{"formula": "one Ga atom on free-standing monolayer 1H-MoS2 with Re in place of one Mo", "xc": "RPBE on r2SCAN+rVV10 geometries", "remark": "not checked against measurements", "through-sheet diffusion barrier from where the atom lands [eV]": 4.45}